First-principles data

Crystal  Symmetry  Case  Theory  Calculated smallest direct gap [eV]
SnWO$_5$  I4mm  under 6 GPa pressure  HSE06@PBE  4.244
Hf3Ge3N8  C2  -  HSE06@PBE  3.024